DFT results

Compound; Space group; Case; Theory; Share of the lattice thermal conductivity that is tunnelling between modes at 300 K by the Boltzmann equation in a learned potential [%]; Share of the heat-carrying phonons' scattering that is by four-phonon collisions at 300 K by the Boltzmann equation in a learned potential [%]; Free path beyond which half of the heat is carried at 300 K by the Boltzmann equation in a learned potential [nm]; Lattice thermal conductivity along a at 300 K by the Boltzmann equation in a learned potential [W/(m K)]; Lattice thermal conductivity along b at 300 K by the Boltzmann equation in a learned potential [W/(m K)]; Lattice thermal conductivity along c at 300 K by the Boltzmann equation in a learned potential [W/(m K)]
Cs2ZnSnTe4; I-42m; temperature: 300, grain: 20; Boltzmann equation in PET-MAD, on a structure that the potential relaxed and DFT didn't; 6.77; 12.9; 10.1; 0.63; 0.63; 1.74
orthorhombic YScSe3; Pnma, #62; temperature: 300; Boltzmann equation in PET-MAD, on a structure that the potential relaxed and DFT didn't; 16.89; 14.8; 8.2; 1.77; 1.67; 1.63
tetragonal Zn2SnS4; I-4, #82; temperature: 300; Boltzmann equation in PET-MAD, on a structure that the potential relaxed and DFT didn't; 0.68; 7.7; 131.5; 9.50; 9.50; 9.85
rhombohedral MgHgTe2; R3m, #160; temperature: 300; Boltzmann equation in PET-MAD, on a structure that the potential relaxed and DFT didn't; 3.12; 28.9; 63.1; 2.59; 2.59; 2.04
monoclinic LiAsO3; C2/c, #15; temperature: 300; Boltzmann equation in PET-OMat, on a structure that the potential relaxed and DFT didn't; 11.01; 14.3; 22.4; 3.00; 3.13; 5.81
rhombohedral Sn8Te7S; R3m, #160; temperature: 300; Boltzmann equation in PET-MAD, on a structure that the potential relaxed and DFT didn't; 33.27; 19.7; 4.8; 1.19; 1.19; 1.15
rhombohedral CdAlSbTe; R3m, #160; temperature: 300; Boltzmann equation in PET-MAD, on a structure that the potential relaxed and DFT didn't; 0.61; 19.5; 68.1; 9.23; 9.23; 6.72
CuV2O6; P-1; temperature: 300; Boltzmann equation in PET-OMat, on a structure that the potential relaxed and DFT didn't; 9.44; 15.7; 5.1; 5.12; 3.68; 3.42